{"compound": "Li2Sr3", "space_group": "P42/mnm", "system": "r2SCAN structure", "method": "LAK + Boltzmann transport with a constant mean free path", "remark": "the same calculation in r2SCAN missed its lab check; the structure isn't fully relaxed; the mean Hall coefficient's sign depends on the scattering that is assumed", "low-field ordinary Hall constant at 295 K for a field applied along the a direction (positive if hole-like) [×10⁻¹⁰ m³/C]": 9.22, "low-field ordinary Hall coefficient RH at 295 K for B ∥ c [×10⁻¹⁰ m³/C]": -11.7, "ordinary Hall effect (OHE) coefficient averaged over orientations at 295 K (weak field, negative for electrons) [×10⁻¹⁰ m³/C]": 2.24}